Calculated properties

* Ca2MgAg3Al4 (P-4m2): DFT (r2SCAN) states at the Fermi level per eV per atom of its element (Ca 3d) 0.45, states at the Fermi level per eV per atom of its element (Ag 4d) 0.070, states at the Fermi level per eV per atom of its element (Al 3p) 0.70